Formula & Case & Method & Remark & Result \\
\hline
clean Ge(001)-2×1 & reaction BH3(g) → BH2* + H* (dissociative adsorption; BH2 goes to the Ge atom and H to the Ga atom) at the two atoms of one dimer (bare Ge and bare Ga), 2.56 nm² cell & r²SCAN+rVV10 & - & B–Ge distance for the bond formed in the reaction, in the product 1.96 Å; H–Ga distance for the bond formed in the reaction, in the product 1.56 Å \\
gas-phase H⁺ formation via e⁻ + (CF3)2C=CH2 → H⁺ + (CF3)2CCH + 2e⁻ & parent molecule: hexafluoroisobutene & PBE0-D3(BJ)//ωB97X-D3(BJ) & - & thermochemical threshold at 0 K 18.35 eV \\
3C-silicon carbide & La(C) defect & r2SCAN & - & local magnetic moment on the La atom in charge state +4, within its PAW sphere 0.24 μB; local magnetic moment on the La atom in charge state +2, within its PAW sphere 0.22 μB; local magnetic moment on the La atom in charge state 0, within its PAW sphere 0.07 μB \\
α-cristobalite SiO2(101) with 4.9 single silanols per nm² & C atom (bonded to 3 H and Al; one of 2 alike) of intact adsorbed AlHMe2, coverage 0.61 per nm² & r²SCAN+rVV10 & - & shortest C–H bond length 1.09 Å; length of the longest carbon–hydrogen bond 1.10 Å; bond distance R(C–Al) 1.96 Å; z coordinate relative to the highest non-hydrogen atom of the slab without adsorbate 1.4 Å \\
gas-phase dissociative ionization e⁻ + ZnEt(SH) → Zn(SH) + C2H5⁺ + 2 e⁻ & - & B2GP-PLYP-D3(BJ)//ωB97X-D3(BJ) & not checked against measurements & thermochemical threshold at 0 K 10.90 eV \\
oxygen vacancy in Pt(111)/amorphous HfO2/Pt(111) capacitor stack & interface 2, 2.1 Å from the electrode's outermost plane, site bonded to 2 Hf and 1 Pt, 9.9×10¹³ /cm² & PBEsol & one site in one model; not checked against measurements & defect formation energy at the electrode Fermi level, referenced to O2 molecules 1.83 eV; scavenging energy for moving this site's O to an interstitial site inside the electrode (negative = favourable) 2.97 eV; segregation energy of this site's O to the nearer interface (negative = segregation favored) 0.28 eV \\
atomic H adsorbed on Si-terminated tetragonal MoSi2(112) precovered with 7.3 H per nm² & surface cell area 1.24 nm² & RPBE//rev-vdW-DF2 & the same calculation in rev-vdW-DF2 missed its lab check on clean surfaces & reaction energy of formation from gaseous H2 -0.16 eV; shift in adsorption energy vs. the clean surface (positive if weaker) 0.31 eV \\
gaseous HfCpMe2 & name: (cyclopentadienyl)dimethylhafnium & PBE0-D3(BJ)//ωB97X-D3(BJ) & not checked against measurements & IP_vert 6.20 eV; IE_ad 5.89 eV; VEA 0.16 eV; adiabatic electron affinity 0.25 eV; negative-ion vertical detachment energy 0.30 eV \\
interstitial metal atom, Rb, in a-SiN:H with hydrogen concentration of 20 at.% & total charge +1, sample mean over the set of cells & r²SCAN+rVV10 on r²SCAN geometries & not checked against measurements; the glass is a bond-switching model; the guest binds to a flaw of the glass in some cells; a lower path may be missing & ΔE‡ for 10 Å migration from the lowest-energy site 2.69 eV \\
amorphous indium gallium zinc oxide with an atomic ratio of In:Ga:Zn = 2:2:1 & In atom (bonded to 6 O; 3.56 Å from the defect) at interstitial H (charge -1; as a hydroxyl; nearest metals Ga at 2.7 Å, Zn at 2.7 Å, In at 2.9 Å, In at 2.9 Å and In at 3.1 Å) & r2SCAN & such values missed their lab check, which had only other elements; a learned potential made the glass; metals trap two of the electrons, and in HSE06 such forms are almost never as stable as charge +1 & C_Q (e²qQ/h) of ¹¹⁵In 204 MHz; quadrupolar asymmetry parameter ηQ 0.68 \\
C2H2 adsorbed on the Co/Si-terminated CoSi(100) surface & - & rev-vdW-DF2 & - & ΔE_ZPE upon adsorption 0.1 eV; net Bader charge of the adsorbate -1.10 e; adsorbate-induced work function change, one adsorbate per 1.17 nm² -0.15 eV; wavenumber of the stiffest harmonic adsorbate mode 3033 cm⁻¹ \\
Si(100)-(2×1) with the dangling bond of every dimer atom saturated by one H & C atom (in C9H24HfN3; bonded to 2 H, N and C; one of 3 alike) of the adsorbed product of the step Si-H* + Hf(NEtMe)4 → Si-Hf(NEtMe)3* + HNEtMe, surface coverage 0.85 nm⁻² & r²SCAN ΔSCF on r²SCAN+rVV10 geometries & not checked against measurements; the product may have lower forms & C 1s core-level shift with respect to C bound to 2 H, N and C in gaseous TEMAH -0.02 eV; initial-state part of the C 1s shift (relative to C bonded to 2 H, N and C in gaseous Hf(NEtMe)4) 1.00 eV; final-state (screening) part of the C 1s shift (relative to C bonded to 2 H, N and C in gaseous Hf(NEtMe)4) -1.02 eV \\
AlN (aluminum nitride) & Ca(Al) defect, charge -1, atom: N with 3 Al at 1.82 to 1.83 Å and 1 Ca at 2.19 Å, 2.2 Å from the defect & r2SCAN & - & ground-state q_Bader(N) -2.31 e; shift in the QTAIM atomic charge of N from its value in the defect-free crystal 0.09 e \\
amorphous indium gallium zinc oxide with an atomic ratio of In:Ga:Zn = 2:1:1 & O atom (of a hydroxyl; neighbours Ga at 2.03 Å (which has 5 O), In at 2.30 Å (4 O); H at 0.980 Å; 0.98 Å from the defect) at interstitial H (charge -1; as a hydroxyl; nearest metals Ga at 2.4 Å, Ga at 2.7 Å, In at 2.7 Å, Ga at 2.8 Å and Ga at 3.1 Å) & HSE06 ΔSCF on r²SCAN geometries & a learned potential made the glass; the structure isn't a minimum in HSE06; it may ionize in a larger cell; metals trap two of the electrons, and in HSE06 such forms are almost never as stable as charge +1; without the cell's charged background, about 0.2 eV higher per unit of positive charge & O 1s core-level shift (CLS) from the mean O binding energy in the pristine film 1.11 eV \\
conversion of [HfF2(OH)2(H2O)2] to [HfF3(OH)(H2O)2] in water with uptake of HF and release of H2O & - & PBE0-D3(BJ)/SMD//B3LYP-D4 with no outer waters & not checked against measurements, and ωB97M-V/SMD's mean absolute error on binding constants is 8.1 log units & log Keq at 25 °C 9.9 \\
thiophene adsorbed on bare Ge(100), with buckled dimers (p(2×2)) & coverage 0.78 per nm², intact & RPBE-D3//r²SCAN+rVV10 & the same calculation in r2SCAN+rVV10 missed its lab check & ΔE_ads (negative means binding) -0.58 eV \\
pristine Cu(111) & reaction RuCp2 → C10H9Ru* + H* (by C-H scission; RuCp2 = bis(cyclopentadienyl)ruthenium) at a full inhibitor layer of butanethiol (bound by BuSH → C4H9S* + ½ H2; 6.1 per nm²), supercell area 1.48 nm², p_gas = 10 Pa & transition-state theory on rev-vdW-DF2//r²SCAN+rVV10 & not checked against measurements; a surface atom is drawn up, over an unknown barrier; from a constrained structure, not a true saddle; with estimated vibrations & Arrhenius activation energy of the reaction from the adsorbed state at 250 °C 4.38 eV; log k (base 10, k in s⁻¹) for the surface reaction from the adsorbed state at 250 °C -29.5; log10 of the reaction probability at 250 °C -43.4 \\
monoclinic (P21/c) Hf0.5Zr0.5O2 where Gd and Ce occupy 6.25% and 3.12% of the cation sites and compensating vacancies occupy 1.56% of the O sites & zero stress, one Zr15Hf14Gd2CeO63 special quasirandom structure (SQS) & HSE06 & not checked against measurements & smallest pseudocubic lattice constant 5.189 Å; intermediate pseudocubic lattice constant 5.206 Å; longest pseudocubic axis 5.355 Å \\
gaseous Ru(dmbd)(CO)3 & name: tricarbonyl(2,3-dimethylbutadiene)ruthenium & binary-encounter-Bethe (BEB) theory on Hartree-Fock orbitals with an ωB97M-V threshold & not checked against measurements; Hartree-Fock's electronic state may differ from DFT's & Maxwellian electron-impact ionization rate coefficient at Te = 2 eV 7e-16 m³/s; Maxwellian electron-impact ionization rate coefficient at Te = 3 eV 4.9e-15 m³/s; Maxwellian electron-impact ionization rate coefficient at Te = 5 eV 3e-14 m³/s; Maxwellian electron-impact ionization rate coefficient at Te = 10 eV 1.6e-13 m³/s \\
dissociative ionization of gaseous CF3CF=CH2 to CH2CFCF2⁺ + F + 2e⁻ by electron impact & parent molecule: 2,3,3,3-tetrafluoropropene & ωB97M-V//ωB97X-D3(BJ) & - & thermochemical threshold at 0 K 13.01 eV \\
Cu dissolved interstitially in a-Si:H with 10% H & total charge +1, sample mean over the set of cells & r2SCAN & a learned potential made the glass & total spin magnetic moment at the top of the migration barrier 0 μB; NN distance of Cu (migration transition state, TS) 2.09 Å; host strain energy at the saddle point of the hop 0.12 eV \\
2H-tungsten disulfide & Si(W) defect & DD-RSH-CAM & - & charge-state transition level (0/-) referenced to the VBM 0.38 eV; charge-state transition level (0/-) under the CBM 1.23 eV; charge-state transition level (-/2-) referenced to the VBM 0.86 eV; charge-state transition level (-/2-) under the CBM 0.76 eV \\
TiO2 in the rutile structure with Al on 2 of the Ti sites and 1 O site left vacant in 16 formula units & lowest arrangement found, (101) film strained 50% of the way to the lattice of IrO2, space group Cm, the ideal rutile cell's axes & LDA & not checked against measurements; the rutile cell can't hold a distortion that may lower it; functionals give different space groups; for one orientation of the dopants; the cell is polar, so this may be a frozen ferroelectric's response; undoped rutile TiO2 comes out much too soft; includes local shifts around the defects & polarization P from ionic displacements and formal charges 7.9 μC cm⁻² \\
clean (100) surface of TiN & - & PBEsol on r²SCAN+rVV10 geometries & - & E_vac − EF 2.9 eV \\